a free-standing (001) film of 6 cation layers cut from polar orthorhombic (Pca21) ZrO2, polar axis c, 1×2 cell, with 2 × (OH⁻ added on the positive face and H⁺ added on the negative face), doped with 1 Ta for Zr and 1 N for O per 53 Å² cell, dopants in the middle layers by r2SCAN+rVV10 (remark: not checked against measurements; sensitive to the arrangement of H; its sign can depend on which middle layer the dopants took) → change in E$_{vac}$(positive polar face) − E$_{vac}$(negative polar face) due to doping -0.08 eV
free-standing wurtzite (P6_3mc) AlN(0001) slab with 7 cation layers, 2×2 cell, with 3 × (OH⁻ added on the positive face and H⁺ added on the negative face), doped with 1 In for Al per 33 Å² cell, dopants in the middle layers by PBEsol on r2SCAN+rVV10 geometries (remark: not checked against measurements; sensitive to the arrangement of H; its sign can depend on which middle layer the dopants took) → change in E$_{vac}$(positive polar face) − E$_{vac}$(negative polar face) due to doping -0.23 eV
a free-standing (-111) film of 6 cation layers cut from monoclinic (P21/c) HfO2, with 2 H2O taken up on each face, doped with 2 Gd for Hf and 1 O vacancy per 44 Å² cell, dopants in the second cation layer by r2SCAN on r2SCAN+rVV10 geometries (remark: not checked against measurements; sensitive to the arrangement of H) → change in vacuum-level offset upon doping (face nearer the dopants minus far face) -0.35 eV
a free-standing (001) film of 6 cation layers cut from monoclinic (P21/c) Hf0.5Zr0.5O2, Hf and Zr in alternate planes, 2×1 cell, bare, doped with 2 Sc for Hf and 1 O vacancy per 53 Å² cell, dopants in the middle layers by r2SCAN+rVV10 (remark: not checked against measurements; its sign can depend on which middle layer the dopants took) → doping-induced shift in the vacuum-level offset (high-E$_{vac}$ side minus low-E$_{vac}$ side, as assigned before doping) -0.30 eV
m-ZrO$_2$ ($\bar{1}$11) slab in vacuum (P21/c, 6 cation layers), with 2 H2O taken up on each face, doped with 2 N for O and 1 O vacancy per 44 Å² cell, dopants in the second cation layer by LDA on r2SCAN+rVV10 geometries (remark: not checked against measurements; sensitive to the arrangement of H) → change in vacuum-level offset upon doping (face nearer the dopants minus far face) 0.21 eV
vacuum-separated HfO$_2$ (001) slab containing 6 cation planes and constructed from the non-centrosymmetric orthorhombic structure (space group Pca2_1), polar axis c, 1×2 cell, with 2 × (OH⁻ added on the positive face and H⁺ added on the negative face), doped with 2 Sm for Hf and 1 O vacancy per 52 Å² cell, dopants in the outermost cation layer at the polarization's negative face by r2SCAN+rVV10 (remark: not checked against measurements; sensitive to the arrangement of H) → change in E$_{vac}$(positive polar face) − E$_{vac}$(negative polar face) due to doping -0.78 eV
free-standing wurtzite (P6_3mc) GaN(0001) slab with 7 cation layers, 2×2 cell, with 3 × (OH⁻ added on the positive face and H⁺ added on the negative face), doped with 1 Al for Ga per 35 Å² cell, dopants in the outermost cation layer at the polarization's positive face by LDA on r2SCAN+rVV10 geometries (remark: not checked against measurements; sensitive to the arrangement of H) → change in E$_{vac}$(positive polar face) − E$_{vac}$(negative polar face) due to doping -0.05 eV
a free-standing (111) film of 6 cation layers cut from polar orthorhombic (Pca21) Hf0.5Zr0.5O2, polar axis c, Hf and Zr in alternate planes, with 1 × (OH⁻ added on the positive face and H⁺ added on the negative face), doped with 1 Ge for Hf per 45 Å² cell, dopants in the outermost cation layer at the polarization's negative face by PBEsol on r2SCAN+rVV10 geometries (remark: not checked against measurements; includes a lasting rearrangement of the host; sensitive to the arrangement of H) → change in E$_{vac}$(positive polar face) − E$_{vac}$(negative polar face) due to doping -0.03 eV
freestanding (101)-oriented tetragonal Hf$_{0.5}$Zr$_{0.5}$O$_2$ (P42/nmc) thin film with a thickness of 6 cation layers, indexed on a 3.6 × 3.6 × 5.2 Å cell, Hf and Zr in alternate planes, 1×2 cell, bare, doped with 2 La for Hf and 1 O vacancy per 90 Å² cell, dopants in the middle layers by r2SCAN+rVV10 (remark: not checked against measurements; the doped film is only metastable; its sign can depend on which middle layer the dopants took) → doping-induced shift in the vacuum-level offset (high-E$_{vac}$ side minus low-E$_{vac}$ side, as assigned before doping) 0.00 eV
a free-standing (-111) film of 6 cation layers cut from monoclinic (P21/c) ZrO2, with 2 H2O taken up on each face, doped with 1 Si for Zr per 44 Å² cell, dopants in the outermost cation layer by PBEsol on r2SCAN+rVV10 geometries (remark: not checked against measurements; includes a lasting rearrangement of the host; sensitive to the arrangement of H) → change in vacuum-level offset upon doping (face nearer the dopants minus far face) 0.69 eV